formula & case & theory & remark & result \\
\hline
the reaction Ir(C2H4)2(Cp)* → Ir(C2H4)(Cp)* + C2H4* on Ir(111) precovered with 5.0 O per nm² & 1.61 nm² cell & optB88-vdW//rev-vdW-DF2 & the same calculation in rev-vdW-DF2 missed its lab check on clean surfaces' barriers & barrier height from the adsorbed reactant to the transition state 1.37 eV \\
bond cleavage in NH₃* to yield NH₂* and H* on Mo(110) with an acetylacetonate adlayer of 2.3 ligands nm⁻² & 1.75 nm² cell, acac: acetylacetonate & RPBE//rev-vdW-DF2 & the layer has a lower arrangement that the search missed & barrier height from the adsorbed reactant to the transition state 0.95 eV \\
elementary step Rh(CH₂CHCH₂)(CO)₂* → Rh(CO)₂* + CH₂CHCH₂* on Rh(111) in the presence of 2.0 preadsorbed CH₂CHCH₂ per nm² & 1.01 nm² surface supercell & RPBE//rev-vdW-DF2 & the layer rearranges into a higher form than its reference, and a lower one may exist; DFT didn't follow the whole path & barrier height from the adsorbed reactant to the transition state 1.64 eV; apparent activation barrier, referenced to the gas-phase reactant 0.42 eV; difference in gas-referenced transition-state energy between the covered and clean surfaces (covered − clean) 1.11 eV \\